formula; space group; system; theory; remark; result
amorphous AlN with one added Rh atom; -; charge state -1, EF at midgap, averaged over the lowest-energy site of each cell; HSE06 on r2SCAN geometries; "not checked against measurements; a learned potential made the glass"; solution energy (atomic Rh reference) -3.05 eV
TaC; Fm3̄m; substitutional gallium on the carbon site (Ga_{C}); optB86b-vdW on r2SCAN geometries; not checked against measurements; dissolution energy of Ga with bulk Ga and diamond as reference states 4.43 eV
MoC; P6̄m2; substitutional potassium on the molybdenum site (K_{Mo}); PBEsol on r2SCAN geometries; not checked against measurements; dissolution energy of K with elemental bulk K and Mo as reference states 10.18 eV
amorphous LaAlO₃ with one added Ir atom; -; q = 0, ensemble mean over amorphous models, lowest-energy site in each; HSE06 on r2SCAN geometries; "not checked against measurements; a learned potential made the glass"; solution energy (atomic Ir reference) -3.05 eV
RhSi; Pnma; substitutional potassium on the rhodium site (K_{Rh}); RPBE on r2SCAN geometries; not checked against measurements; dissolution energy of K with elemental bulk K and Rh as reference states 6.04 eV
standard-density a-SiO₂ network prepared by the bond-switch technique; -; one Cl2 molecule, energetically preferred site in one glass model, centered 2.79 Å from the nearest atom of the unperturbed network, closest approach Cl–O at 3.02 Å; r2SCAN+rVV10; "not checked against measurements; the glass is a bond-switching model"; "energy of solution from the gas phase (negative if energetically favourable) -0.26 eV; zero-point energy (ZPE) contribution to the energy of solution 0.03 eV"
one Ti atom dissolved in the fluorosilicate dielectric (SiOF) with 7% F; -; charge state +3, EF at midgap, averaged over the lowest-energy site of each cell; r2SCAN+rVV10 on r2SCAN geometries; "not checked against measurements; the glass is a bond-switching model"; "heat of solution relative to bulk Ti 4.23 eV; solution energy (atomic Ti reference) -0.64 eV"
RuSi; Pm3̄m; substitutional niobium on the ruthenium site (Nb_{Ru}), chemical potentials bounded by the elemental phases or spontaneous vacancy formation, competing compounds not considered; optB86b-vdW on r2SCAN geometries; "not checked against measurements; may not be converged with the cell's size"; "solution energy of Nb under Ru-rich conditions, relative to bulk Nb 0.69 eV; solution energy of Nb under Si-rich conditions, relative to bulk Nb 0.09 eV"
IrO2; P42/mnm; Mo on Ir's site; PBEsol on r2SCAN geometries; not checked against measurements; dissolution energy of Mo with elemental bulk Mo and Ir as reference states -3.01 eV
VN; P-6m2; In on N's site, rich limits set by the pure elements or spontaneous vacancies, ignoring other compounds; PBEsol on r2SCAN geometries; "not checked against measurements; a structure wasn't relaxed in its final electronic state"; "solution energy of In under V-rich conditions, relative to bulk In 10.72 eV; solution energy of In under N-rich conditions, relative to bulk In 13.47 eV"
Ti₂N; P4₂/mnm; argon at an interstitial site (Arᵢ), lowest-energy site, relative to Ar gas; r2SCAN+rVV10 on rescaled r2SCAN geometries; not checked against measurements; "solution energy without ZPE correction 7.86 eV; ΔE_sol (with r2SCAN ZPE correction) 7.91 eV"
Al₂Au; Fm3̄m; substitutional tantalum on the gold site (Ta_{Au}), chemical potentials bounded by the elemental phases or spontaneous vacancy formation, competing compounds not considered; optB86b-vdW on r2SCAN geometries; not checked against measurements; "solution energy of Ta under Au-rich conditions, relative to bulk Ta 4.03 eV; solution energy of Ta under Al-rich conditions, relative to bulk Ta 2.71 eV"